First-principles data

At the PET-MAD-S 1.6 (machine-learned potential) level, Ti₈C₆SbAs (P2/m) shows an energy of formation of -0.99 eV/atom.

According to PBEsol, a neutral As monovacancy (site 4 of 4) in In₅AlP₂As₄ (P3m1) (48-atom cell, from the pure elements) (remark: doubtful) has a defect formation energy of 2.40 eV.

According to PBEsol, ordered K₀.₇₅Na₀.₂₅HS (P1) has a density of 1.349 g/cm³, a mean distance to the nearest neighbour of 1.917 Å, a lattice constant a of 4.531 Å, a lattice constant b of 8.178 Å, a lattice constant c of 9.059 Å and a mean distance from K to its 8 nearest neighbours of 3.320 Å.

At the HSE06 level, Pb on the Bi site in a sheet of SiBiTe₃ (1 in 6) (remark: doubtful: it includes the strain energy of another functional's geometry) shows a substitution energy of 0.38 eV.

According to PET-OMAD-S (machine-learned potential), a neutral Se-on-Te antisite in Sn3TeSe3 (P21/m) (28-atom cell, from the pure elements) has a defect formation energy of -0.28 eV.

According to PBEsol, platinum nickel silicide (Pt₂Ni₃Si₂) (C2/m) has a bulk modulus of 230 GPa.

At the PBEsol level, a thin film exposing the (101̄0) face of intermetallic Mn₃Ga (about 9 Å thick, with In for the outermost Ga) (remark: doubtful) shows a net moment of 0.37 μB/atom.

According to r2SCAN, intermetallic Nb₄Co₃ (P6/mmm) has an elastic constant C33 of 427.4 GPa, an elastic constant C44 of 82.28 GPa, a Poisson's ratio (Hill average) of 0.279, a longitudinal speed of sound in a polycrystal of 6.423 km/s, a transverse speed of sound in a polycrystal of 3.557 km/s and an elastic Debye temperature of 484.7 K.

According to r2SCAN, Zn on the Ag site in silver lanthanum molybdate (LaAgMo₂O₈) (I4̄) (1 in 4) has a substitution energy of 0.04 eV.

At the PBEsol level, ordered HfTe₀.₅Se₃.₅ (Pm) shows a density of states within about 0.4 eV of the Fermi level of 0.199 states/eV per atom, a shear modulus (Hill average) of 32.04 GPa, a Young's modulus (Hill average) of 73.92 GPa, a highest zone-centre vibration of the computed cell of 225.4 cm⁻¹, an energy of mixing from HfTe4 and HfSe4 in the P4/mcc structure of 1.751 meV/atom and a Poisson's ratio (Hill average) of 0.154.

At the PET-OMat-S (machine-learned potential) level, Ag on the Hg site in HgGeF₆ (R3̄) (1 in 4) shows a substitution energy of 1.20 eV.

According to LDA, Cs₅F₄Cl (C2/m) (remark: doubtful) has a hole mass (harmonic mean over directions) of 4.674 m_e.

At the r2SCAN level, Cu on the Pd site (site 2 of 4) in intermetallic Sr₄Pd₅Zn₃ (P6̄m2) (1 in 15) shows a lattice constant a of 4.412 Å, a lattice constant c of 16.94 Å, a mean distance from the doped site to its 3 nearest neighbours of 2.513 Å and a change in volume per atom of 0.023 %.

At the PBEsol level, intermetallic SrAu₂In (P6₃/mmc) shows a lowest optical phonon at the zone centre (negative if imaginary) of 47.58 cm⁻¹.

At the RS-DDH level, calcium fluoride (CaF₂) (Pnma) shows a calculated widest gap near the Fermi level of 12.63 eV and a calculated gap between filled and empty levels of 12.63 eV. As measured, CaF2 (fluorite, Fm-3m) has a band gap of 12.2 eV (low temperature).

At the HSE06+D3(BJ) level, Se on the S site (site 3 of 6) in ordered SnS₁.₅Te₀.₅ (P3m1) (1 in 18) shows a density of states within about 0.4 eV of the Fermi level of 0.134 states/eV per atom.

At the BEEF-vdW level, intermetallic HfPt₃Pd₄ (010) (Immm) (9.9 Å film) (remark: doubtful: it includes the strain energy of another functional's geometry) shows a surface energy of 1.80 J/m2.

According to MS1, a neutral Pb monovacancy (site 1 of 3) in lead titanium tin oxide (Pb₃TiSn₂O₉) (P3m1) (30-atom cell) has a net spin moment of the cell of 2 μB and a largest spin moment on one atom of 0.193 μB.

According to r2SCAN+SOC, Al on the Ga site (next to 3 P) in Ga₃B₂P₃Sb₂ (R3m) (16.7% Al) has a density of states within about 0.4 eV of the Fermi level of 0.114 states/eV per atom.

According to PBEsol, Zr4Pt2Pd2Al3Ga (Imm2) has a volume of 16.8 Å³/atom.

According to PBEsol+DMFT, the (110) surface of CrIrGa2 (Fm-3m) (10.7 Å film) has a calculated band gap of 0.00 eV.

According to optB88-vdW, scandium oxide (Sc₅O₂) (C2/c) has a density of states within about 0.4 eV of the Fermi level of 1.094 states/eV per atom.

According to HSE06, intermetallic PtSn₂ (P2₁/c) has a density of states within about 0.4 eV of the Fermi level of 0.359 states/eV per atom.

According to HSE12, Fe on the Pd site in B2 PdIn (6.25% Fe) (remark: doubtful) has a net spin moment of the cell of 2.707 μB.